DFT results

LAK on r2SCAN geometries predicts that an O atom (bonded to 1 In and 2 Ga; 3.32 Å from the defect) at an O vacancy (charge +2; the missing O was bonded to 3 In; nearest metals In at 1.9 Å, In at 2.3 Å, In at 2.4 Å, In at 3.1 Å and Ga at 3.2 Å) in amorphous In-Ga-O with In:Ga = 1:1 (remark: such values missed their lab check; a learned potential made the glass) has an oxygen-17 quadrupolar coupling C_Q of 4.18 MHz.
r²SCAN predicts that an O atom (bonded to 2 In and 2 Zn; 3.21 Å from the defect) at an O vacancy holding one H (charge +1; as H on metal; the missing O was bonded to 4 Zn; nearest metals Zn at 1.7 Å, Zn at 2.0 Å, Zn at 2.4 Å, Zn at 2.6 Å and Zn at 3.4 Å) in amorphous In-Zn-O with In:Zn = 1:3 (remark: such values missed their lab check; a learned potential made the glass; includes a lasting rearrangement of the glass) has an oxygen-17 quadrupolar coupling C_Q of 1.97 MHz and an electric-field-gradient (EFG) asymmetry η of 0.62.
HSE06 on r2SCAN geometries predicts that an O atom (bonded to 2 In and 2 Zn; 2.84 Å from the defect) at an O vacancy (charge 0; the missing O was bonded to 1 In and 2 Ga; nearest metals Ga at 1.6 Å, In at 1.7 Å, Ga at 2.4 Å, Zn at 2.6 Å and In at 3.4 Å) in amorphous mixed oxide of indium, gallium and zinc in the atomic proportions 3:1:1 (remark: such values missed their lab check; a learned potential made the glass) has an oxygen-17 quadrupolar coupling C_Q of 2.98 MHz.
HSE06 on r2SCAN geometries predicts that an O atom (bonded to 1 In, 1 Ga and 1 Zn; 3.77 Å from the defect) at interstitial H (charge -1; as H on metal; nearest metals Zn at 1.8 Å, In at 2.0 Å, Ga at 2.8 Å, Ga at 3.1 Å and In at 3.2 Å) in amorphous InGaZnO4 (remark: such values missed their lab check; a learned potential made the glass; usually not the lowest form at this charge; the sign means little, as η is near 1) has an oxygen-17 quadrupolar coupling C_Q of -3.63 MHz.
r²SCAN predicts that an O atom (bonded to 3 In and 1 Zn at 2.09 to 2.18 Å) in amorphous In-Ga-Zn oxide (In:Ga:Zn = 3:1:2) (defect-free, quenched sample 7) (remark: such values missed their lab check; a learned potential made the glass; the sign means little, as η is near 1) has an oxygen-17 quadrupolar coupling C_Q of -1.62 MHz and an electric-field-gradient (EFG) asymmetry η of 0.95.
LAK on r2SCAN geometries gives an O atom (bonded to 2 In and 2 Zn; 3.23 Å from the defect) at an O vacancy holding one H (charge +1; as H on metal; the missing O was bonded to 4 In; nearest metals In at 1.9 Å, In at 2.2 Å, In at 2.5 Å, Zn at 2.9 Å and In at 2.9 Å) in amorphous In-Zn-O with In:Zn = 1:2 (remark: such values missed their lab check; a learned potential made the glass) an oxygen-17 quadrupolar coupling C_Q of 2.26 MHz.
r²SCAN predicts that an O atom (bonded to 3 Ga at 1.84 to 1.96 Å) in amorphous In-Ga-O with In:Ga = 1:5 (melt-quench model no. 2, without defects) (remark: such values missed their lab check; a learned potential made the glass) has an oxygen-17 quadrupolar coupling C_Q of 6.14 MHz and an electric-field-gradient (EFG) asymmetry η of 0.52.
r²SCAN gives an O atom (bonded to 2 Ga and 1 Zn at 1.86 to 1.97 Å) in amorphous mixed oxide of indium, gallium and zinc in the atomic proportions 2:2:1 (melt-quench model no. 6, without defects) (remark: such values missed their lab check; a learned potential made the glass) an oxygen-17 quadrupolar coupling C_Q of 5.19 MHz and an electric-field-gradient (EFG) asymmetry η of 0.29.
r²SCAN gives an O atom (bonded to 1 In, 2 Ga and 1 Zn; 2.68 Å from the defect) at interstitial H (charge +1; as a hydroxyl; nearest metals Ga at 2.4 Å, In at 2.7 Å, In at 2.7 Å, Ga at 2.9 Å and Ga at 3.1 Å) in amorphous mixed oxide of indium, gallium and zinc in the atomic proportions 4:1:1 (remark: such values missed their lab check; a learned potential made the glass) an oxygen-17 quadrupolar coupling C_Q of 4.28 MHz and an electric-field-gradient (EFG) asymmetry η of 0.34.
r²SCAN gives an O atom (bonded to 3 In and 1 Zn at 2.03 to 2.23 Å) in amorphous In-Zn-O with In:Zn = 2:1 (melt-quench model no. 2, without defects) (remark: such values missed their lab check; a learned potential made the glass) an oxygen-17 quadrupolar coupling C_Q of 3.02 MHz and an electric-field-gradient (EFG) asymmetry η of 0.85.
r²SCAN gives an O atom (bonded to 2 Ga and 1 Zn; 3.08 Å from the defect) at interstitial H (charge -1; as H on metal; nearest metals Ga at 1.6 Å, Ga at 2.4 Å, Zn at 2.4 Å, Ga at 2.8 Å and Zn at 2.9 Å) in amorphous In-Ga-Zn oxide (In:Ga:Zn = 1:3:2) (remark: such values missed their lab check; a learned potential made the glass; usually not the lowest form at this charge; includes a lasting rearrangement of the glass; the sign means little, as η is near 1) an oxygen-17 quadrupolar coupling C_Q of -4.29 MHz and an electric-field-gradient (EFG) asymmetry η of 0.98.
HSE06 on r2SCAN geometries predicts that an O atom (bonded to 4 In; 2.78 Å from the defect) (the lower in coupling of 2 such) at interstitial H (charge -1; as H on metal; nearest metals In at 1.8 Å, In at 2.3 Å, In at 2.5 Å, In at 2.5 Å and In at 3.2 Å) in amorphous In₂O₃ (a-In₂O₃) (remark: such values missed their lab check; a learned potential made the glass; usually not the lowest form at this charge) has an oxygen-17 quadrupolar coupling C_Q of 2.87 MHz.
HSE06 on r2SCAN geometries predicts that an O atom (bonded to 1 In, 1 Ga and 1 Zn at 1.83 to 2.11 Å) in amorphous mixed oxide of indium, gallium and zinc in the atomic proportions 2:1:1 (melt-quench model no. 7, without defects) (remark: such values missed their lab check; a learned potential made the glass) has an oxygen-17 quadrupolar coupling C_Q of 3.05 MHz.
r²SCAN predicts that an O atom (bonded to 2 In, 1 Ga and 1 Zn; 3.98 Å from the defect) at interstitial H (charge -1; as H on metal; nearest metals In at 1.9 Å, In at 2.1 Å, In at 3.0 Å, Zn at 3.3 Å and Ga at 3.6 Å) in amorphous mixed oxide of indium, gallium and zinc in the atomic proportions 4:2:3 (remark: such values missed their lab check; a learned potential made the glass; usually not the lowest form at this charge) has an oxygen-17 quadrupolar coupling C_Q of -2.66 MHz and an electric-field-gradient (EFG) asymmetry η of 0.81.
HSE06 on r2SCAN geometries predicts that an O atom (bonded to 1 In and 3 Zn; 3.27 Å from the defect) at an O vacancy (charge 0; the missing O was bonded to 4 Zn; nearest metals Zn at 1.5 Å, Zn at 1.8 Å, Zn at 2.0 Å, Zn at 2.4 Å and Zn at 3.2 Å) in amorphous In-Zn oxide (In:Zn = 1:5) (remark: such values missed their lab check; a learned potential made the glass) has an oxygen-17 quadrupolar coupling C_Q of -1.97 MHz.
HSE06 on r2SCAN geometries predicts that an O atom (bonded to 1 In and 3 Ga; 3.95 Å from the defect) at interstitial H (charge -1; as a hydroxyl; nearest metals Ga at 2.5 Å, In at 2.6 Å, Ga at 2.7 Å, In at 2.7 Å and In at 3.5 Å) in amorphous In-Ga-O with In:Ga = 1:2 (remark: such values missed their lab check; a learned potential made the glass; metals trap two of the electrons, and in HSE06 such forms are almost never as stable as charge +1; includes a lasting rearrangement of the glass; the sign means little, as η is near 1) has an oxygen-17 quadrupolar coupling C_Q of 1.66 MHz.
HSE06 on r2SCAN geometries gives an O atom (bonded to 4 Zn at 1.93 to 2.02 Å) (the higher in coupling of 2 such) in amorphous Ga-Zn-O with Ga:Zn = 1:5 (melt-quench model no. 2, without defects) (remark: such values missed their lab check; a learned potential made the glass) an oxygen-17 quadrupolar coupling C_Q of 1.85 MHz.
HSE06 on r2SCAN geometries predicts that an O atom (bonded to 2 In and 1 Ga at 1.90 to 2.09 Å) in amorphous In-Ga-Zn oxide (In:Ga:Zn = 1:1:2) (defect-free, quenched sample 4) (remark: such values missed their lab check; a learned potential made the glass) has an oxygen-17 quadrupolar coupling C_Q of 5.44 MHz.
LAK on r2SCAN geometries predicts that an O atom (neighbours Ga at 1.93 Å (which has 4 O), Zn at 1.98 Å (4 O), Zn at 1.99 Å (5 O), In at 2.17 Å (6 O); 2.52 Å from the defect) at an O vacancy (charge 0; the missing O was bonded to 1 In, 1 Ga and 2 Zn; nearest metals Zn at 1.5 Å, Ga at 1.7 Å, In at 1.9 Å, Zn at 2.6 Å and Zn at 3.6 Å) in amorphous mixed oxide of indium, gallium and zinc in the atomic proportions 2:1:2 (remark: such values missed their lab check; a learned potential made the glass) has an oxygen-17 quadrupolar coupling C_Q of -0.63 MHz and an electric-field-gradient (EFG) asymmetry η of 0.85.
LAK on r2SCAN geometries predicts that an O atom (bonded to 2 In and 1 Ga; 2.21 Å from the defect) at interstitial H (charge +1; as a hydroxyl; nearest metals In at 2.6 Å, In at 2.6 Å, Ga at 2.7 Å, In at 3.1 Å and Zn at 3.2 Å) in amorphous mixed oxide of indium, gallium and zinc in the atomic proportions 10:1:1 (remark: such values missed their lab check; a learned potential made the glass) has an oxygen-17 quadrupolar coupling C_Q of 3.25 MHz.
HSE06 on r2SCAN geometries predicts that an O atom (bonded to 4 Zn; 2.73 Å from the defect) at an O vacancy holding one H (charge +1; as H on metal; the missing O was bonded to 4 Zn; nearest metals Zn at 1.9 Å, Zn at 2.1 Å, Zn at 2.4 Å, Zn at 2.8 Å and Zn at 2.9 Å) in amorphous mixed oxide of indium, gallium and zinc in the atomic proportions 1:1:4 (remark: such values missed their lab check; a learned potential made the glass) has an oxygen-17 quadrupolar coupling C_Q of -3.45 MHz.
LAK on r2SCAN geometries predicts that an O atom (bonded to 1 In, 1 Ga and 1 Zn; 3.79 Å from the defect) at interstitial H (charge +1; as a hydroxyl; nearest metals Zn at 2.4 Å, Zn at 2.4 Å, In at 2.7 Å, In at 2.8 Å and In at 2.8 Å) in amorphous mixed oxide of indium, gallium and zinc in the atomic proportions 2:1:3 (remark: such values missed their lab check; a learned potential made the glass) has an oxygen-17 quadrupolar coupling C_Q of 4.66 MHz.
r²SCAN predicts that an O atom (bonded to 1 In and 2 Ga; 3.93 Å from the defect) at interstitial H (charge -1; as a hydroxyl; nearest metals In at 2.4 Å, In at 2.5 Å, In at 2.6 Å, Ga at 2.8 Å and In at 3.1 Å) in amorphous In-Ga oxide (In:Ga = 2:1) (remark: such values missed their lab check; a learned potential made the glass; the structure isn't a minimum in HSE06; it may ionize in a larger cell; metals trap two of the electrons, and in HSE06 such forms are almost never as stable as charge +1) has an oxygen-17 quadrupolar coupling C_Q of 4.12 MHz and an electric-field-gradient (EFG) asymmetry η of 0.41.
r2SCAN with semicore states gives an O atom (bonded to 3 Ga at 1.82 to 1.97 Å) (the lower in coupling of 2 such) in amorphous Ga-Zn-O with Ga:Zn = 5:1 (melt-quench model no. 1, without defects) (remark: such values missed their lab check; a learned potential made the glass) an oxygen-17 quadrupolar coupling C_Q of 6.18 MHz.